First-principles data

Formula; Space group; System; Method; Remark; Result
amorphous ZrF4; -; reaction ZrBr3* + F* + SiBr4(g) → ZrBr4* + SiFBr3(g) at a top Zr atom (originally bonded to 6 F), simulation cell with a 1.39 nm² cross-section parallel to the surface; rev-vdW-DF2//r2SCAN+rVV10; "not checked against measurements; a state may be metastable; one site of one small amorphous model"; reaction energy of the ligand's uptake 0.44 eV
amorphous indium-zinc oxide (1:3 In:Zn); -; "O atom (bonded to 1 In and 3 Zn; 3.88 Å from the defect) at an O vacancy holding one H (charge +1; as H on metal; the missing O was bonded to 1 In and 3 Zn; nearest metals Zn at 1.7 Å, Zn at 2.2 Å, In at 2.2 Å, Zn at 2.5 Å and Zn at 3.2 Å)"; r2SCAN; "such values missed their lab check; a learned potential made the glass"; "quadrupole coupling C_Q of ¹⁷O -2.16 MHz; field-gradient asymmetry η 0.26"
elementary step Zn(C2H5)(acac)* ⟶ C2H5* + Zn(acac)* on a Co(0001) slab; -; acac: acetylacetonate; rev-vdW-DF2; this method missed its lab check; energy of the transition state relative to the gas-phase reactant -1.41 eV
zirconium orthosilicate (ZrSiO4); I41/amd; point defect N_O, net spin moment: 1 μB for charge +2, 0 μB for charge +1, metastable defect configuration for charge +2; DD-r2SCAN + one-dimensional multiphonon theory with HSE06 coupling; "one charge is never the lowest (negative U); the same atoms are lower as another defect; from an extrapolated curve; such values missed their lab check badly, and real capture can be far faster"; direct multiphonon capture cross-section at 300 K (hole capture at charge +1) 3.7e-18 cm²
amorphous Ga-Zn oxide (Ga:Zn = 2:1); -; "Ga atom (bonded to 4 O and 1 H; to 4 O without the defect; 2.17 Å from the defect) at an O vacancy with one H 3.4 Å away (charge +1; as H on metal; the missing O was bonded to 2 Ga and 1 Zn; the metals nearest to the vacant site are Ga at 1.7 Å, Ga at 2.0 Å, Zn at 2.1 Å, Ga at 3.3 Å and Zn at 3.4 Å)"; r2SCAN; "such values missed their lab check; a learned potential made the glass"; "quadrupole coupling C_Q of ⁷¹Ga 22.4 MHz; field-gradient asymmetry η 0.65"
rhombohedral lanthanum aluminum oxide; R-3c; point defect V_O, net magnetization 1 μB (q = +1), 0 μB (q = 0); HSE06; such barriers missed their lab check, and real ones can be far lower; "classical capture barrier from the configuration-coordinate curves (electron capture at charge +1) 0.08 eV; Marcus capture barrier (electron capture at charge +1) 0.06 eV; classical capture barrier from the configuration-coordinate curves (hole capture at charge 0) 1.87 eV; Marcus capture barrier (hole capture at charge 0) 1.96 eV"
SiH4 on Si-terminated NbSi2(10-12) with 16.9 Nb atoms per nm² preadsorbed; -; 1.53 nm² of surface per periodic cell; RPBE//rev-vdW-DF2; "the same calculation in rev-vdW-DF2 missed its lab check on clean surfaces; the surface itself rearranges; the layer rearranges into a lower form than its reference; an adsorbed state may be short-lived; it may split as it lands; the layer is metastable"; adsorption energy (negative if bound) -1.81 eV
the gas-phase ligand exchange Mo(CH2CHCH2)Cp(CO)2 + BCl3 → MoCpCl(CO)2 + BCl2CH2CHCH2; -; -; PW6B95-D3(BJ)//ωB97X-D3(BJ); not checked against measurements; transition-state enthalpy at 298 K (relative to the separated reactants, singlet path, step 1 of 2) 52.8 kJ/mol